r²SCAN+rVV10 predicts that the etch step (*Si)SiF3 + HF(g) + H2O(g) → *SiH + H2O(g) + SiF4(g) (HF breaking the last Si-Si back bond, with H2O as the proton's relay; once the site has reacted with 2 HF) on Si(100)-(2×1):H with one H on each dimer atom (simulation cell with a 1.18 nm² cross-section parallel to the surface) has a ZPVE correction to the activation barrier from the adsorbed state of 0.02 eV, a ΔZPE of the transition state relative to the separated reactants of 0.18 eV, a ΔZPE for co-adsorbing both reactant molecules prior to reaction of 0.16 eV and a zero-point vibrational energy correction to the overall reaction energy, separated reactants to separated products of 0.02 eV.